| Crystal | Symmetry | System | observed | Theory | Remark | Result |
|---|---|---|---|---|---|---|
| Hf<sub>3</sub>Zr<sub>6</sub>Ti<sub>3</sub>Fe<sub>2</sub>Se<sub>4</sub> | #157 | - | - | GGA-PBEsol | - | mean density of states in a window of roughly ±0.4 eV centred on E<sub>F</sub> 0.804 states/eV per atom |
| In<sub>5</sub>Ga<sub>2</sub>SbN<sub>8</sub> | #156 | - | - | GGA-PBEsol | - | mean density of states in a window of roughly ±0.4 eV centred on E<sub>F</sub> 0.128 states/eV per atom |
| Cu<sub>2</sub>Al<sub>9</sub> | #14 | - | - | r2SCAN meta-GGA | - | mean density of states in a window of roughly ±0.4 eV centred on E<sub>F</sub> 0.317 states/eV per atom |
| LaMn2Si2C | P4/mmm | no spin | - | BLYP | - | mean density of states in a window of roughly ±0.4 eV centred on E<sub>F</sub> 0.784 states/eV per atom; ΔE vs. FM start 1.87 meV per Mn atom |
| Sn<sub>3</sub>CuNi<sub>2</sub> | #167 | - | - | r2SCAN meta-GGA | - | mean density of states in a window of roughly ±0.4 eV centred on E<sub>F</sub> 0.452 states/eV per atom; isotropic shear modulus μ (Hill approximation) 48.70 GPa; polycrystalline Young's modulus (Hill) 128.0 GPa; elastic stiffness constant C<sub>11</sub> 161.3 GPa; elastic stiffness constant C<sub>12</sub> 98.33 GPa; elastic stiffness constant C<sub>13</sub> 84.86 GPa |
| La<sub>4</sub>Zn<sub>4</sub>Al<sub>3</sub>In | #6 | -1.5% uniaxial strain along [100] | - | HSE06 hybrid DFT | - | mean density of states in a window of roughly ±0.4 eV centred on E<sub>F</sub> 0.439 states/eV per atom; elastic strain energy 1.505 meV per atom; uniaxial stress (tension positive) -1.393 GPa |
| Fe<sub>2</sub>AgS<sub>4</sub> | #227 | - | - | GGA-PBEsol | not the ground state | mean density of states in a window of roughly ±0.4 eV centred on E<sub>F</sub> 0.975 states/eV per atom; DOS spin polarization near E<sub>F</sub> -57.24 %; maximum local spin moment 1.105 Bohr magnetons |
| Nb7Ni | R-3m | +1% uniaxial strain along [11-20] | - | GGA-PBEsol | - | mean density of states in a window of roughly ±0.4 eV centred on E<sub>F</sub> 0.969 states/eV per atom; elastic strain energy 0.784 meV per atom; uniaxial stress (tension positive) 1.406 GPa |
| IrPtNi4Si6 | Pmm2 | - | - | GGA-PBEsol | - | mean density of states in a window of roughly ±0.4 eV centred on E<sub>F</sub> 0.260 states/eV per atom |
| Zr4SSe6Te | P3m1 | - | - | HSE06+D3(BJ) | - | mean density of states in a window of roughly ±0.4 eV centred on E<sub>F</sub> 0.143 states/eV per atom |
| ordered Sn<sub>1.5</sub>Ge<sub>0.5</sub>Pb<sub>5</sub> | #160 | - | - | SCAN+rVV10 | - | mean density of states in a window of roughly ±0.4 eV centred on E<sub>F</sub> 0.228 states/eV per atom |
| TiV<sub>2</sub>CN<sub>2</sub> | #139 | - | - | GGA-PBEsol | - | mean density of states in a window of roughly ±0.4 eV centred on E<sub>F</sub> 0.639 states/eV per atom; isotropic shear modulus μ (Hill approximation) 200.9 GPa; polycrystalline Young's modulus (Hill) 497.0 GPa; max. Γ phonon freq. (computed cell) 720.6 1/cm; Poisson's ratio ν<sub>H</sub> in the Hill approximation 0.237; polycrystalline P-wave velocity 9.924 km/s |
| CoNi<sub>4</sub>Ru<sub>2</sub>Al<sub>4</sub> | #156 | +1.5% shear strain between [11-20] and [1-100] | - | GGA-PBEsol | - | mean density of states in a window of roughly ±0.4 eV centred on E<sub>F</sub> 0.948 states/eV per atom; DOS spin polarization near E<sub>F</sub> -8.73 %; maximum local spin moment 0.294 Bohr magnetons; elastic strain energy 0.584 meV per atom; shearing stress (τ) 0.987 GPa |
| B2 VRu | - | - | - | r2SCAN meta-GGA | - | mean density of states in a window of roughly ±0.4 eV centred on E<sub>F</sub> 1.584 states/eV per atom |
| dhcp Co | P63/mmc | spins alternating (11-20) planes | Co (phase not stated): ordered moment 1.71 μB (for Co, spin moment, 3d plus 4s, neutron diffraction) | GGA-PBEsol | - | mean density of states in a window of roughly ±0.4 eV centred on E<sub>F</sub> 2.300 states/eV per atom; maximum local spin moment 0.000 Bohr magnetons; ΔE vs. the FM-initialized calculation 152.3 meV per Co atom |
| CrAsSiO | Pmmn | spins up-down-up-down | - | r2SCAN meta-GGA | doubtful | mean density of states in a window of roughly ±0.4 eV centred on E<sub>F</sub> 0.197 states/eV per atom |
| Zr2CrMnCo2 | Cmcm | -1.5% biaxial strain in the (100) plane | - | HSEsol | - | mean density of states in a window of roughly ±0.4 eV centred on E<sub>F</sub> 0.513 states/eV per atom; DOS spin polarization near E<sub>F</sub> -17.64 %; maximum local spin moment 2.973 Bohr magnetons |
| In<sub>4</sub>Al<sub>2</sub>N<sub>3</sub>P<sub>3</sub> | #156 | on the lattice of In4Al2N3As3 | - | GGA-PBEsol | - | mean density of states in a window of roughly ±0.4 eV centred on E<sub>F</sub> 0.095 states/eV per atom |
| MgScTi4Ni6 | I4/mmm | -2.4% uniaxial strain along [110] | - | GGA-PBEsol | - | mean density of states in a window of roughly ±0.4 eV centred on E<sub>F</sub> 1.049 states/eV per atom; elastic strain energy 2.314 meV per atom; uniaxial stress (tension positive) -2.184 GPa |
| Ti<sub>7</sub>Pb<sub>4</sub> | #166 | - | - | r2SCAN meta-GGA | - | mean density of states in a window of roughly ±0.4 eV centred on E<sub>F</sub> 1.006 states/eV per atom |
| HfSn<sub>3</sub>S<sub>7</sub>Te | #156 | - | - | rev-vdW-DF2 | - | mean density of states in a window of roughly ±0.4 eV centred on E<sub>F</sub> 0.210 states/eV per atom |
| Ta<sub>2</sub>TiSi<sub>3</sub>C<sub>6</sub> | #156 | +1% biaxial strain in the (11-20) plane | - | r2SCAN meta-GGA | doubtful: the average over energy may be far from the value at the Fermi level itself, and can even change the other way | mean density of states in a window of roughly ±0.4 eV centred on E<sub>F</sub> 0.291 states/eV per atom |
| Pd9NiAg2 | P4/mmm | -2% biaxial strain in the (001) plane | - | GGA-PBEsol | - | mean density of states in a window of roughly ±0.4 eV centred on E<sub>F</sub> 1.262 states/eV per atom; DOS spin polarization near E<sub>F</sub> -19.38 %; elastic strain energy 6.698 meV per atom; average of the two in-plane principal stresses (tension taken as positive) -3.818 GPa |
| Ti<sub>3</sub>TaC<sub>3</sub> | #63 | +1.6% biaxial strain in the (010) plane, other dimensions held | - | r2SCAN meta-GGA | - | mean density of states in a window of roughly ±0.4 eV centred on E<sub>F</sub> 0.362 states/eV per atom; average of the two in-plane principal stresses (tension taken as positive) 8.480 GPa |
| PtMn | #123 | - | - | OFR2 | doubtful: the run may have ended in a false, metastable or unconverged electronic or spin state | mean density of states in a window of roughly ±0.4 eV centred on E<sub>F</sub> 0.466 states/eV per atom |
| SrCo<sub>2</sub>GeP | #42 | Fmm2 order | - | DFT-LDA | - | mean density of states in a window of roughly ±0.4 eV centred on E<sub>F</sub> 0.759 states/eV per atom |
| Au<sub>8</sub>InSn<sub>2</sub> | #12 | - | - | GGA-PBEsol | - | mean density of states in a window of roughly ±0.4 eV centred on E<sub>F</sub> 0.335 states/eV per atom |
| CaTi<sub>2</sub>O<sub>4</sub> | #63 | +3% shear strain between [100] and [001] | - | WC | - | mean density of states in a window of roughly ±0.4 eV centred on E<sub>F</sub> 0.436 states/eV per atom |
| VSiC<sub>2</sub> | #156 | +0.5% uniaxial strain along [11-20] | - | HSE06 hybrid DFT | - | mean density of states in a window of roughly ±0.4 eV centred on E<sub>F</sub> 0.217 states/eV per atom |
| MoCu<sub>3</sub>RuNi<sub>3</sub> | #38 | - | - | HSE06 hybrid DFT | - | mean density of states in a window of roughly ±0.4 eV centred on E<sub>F</sub> 0.389 states/eV per atom; DOS spin polarization near E<sub>F</sub> -4.78 %; maximum local spin moment 1.517 Bohr magnetons |
| MoReTe<sub>4</sub> | #59 | - | - | rev-vdW-DF2 | - | mean density of states in a window of roughly ±0.4 eV centred on E<sub>F</sub> 0.397 states/eV per atom |
| Mo<sub>4</sub>Rh<sub>8</sub>Co<sub>3</sub>Ni | #8 | +2% biaxial strain in the (010) plane | - | r2SCAN meta-GGA | - | mean density of states in a window of roughly ±0.4 eV centred on E<sub>F</sub> 0.724 states/eV per atom; DOS spin polarization near E<sub>F</sub> -2.63 %; maximum local spin moment 1.724 Bohr magnetons |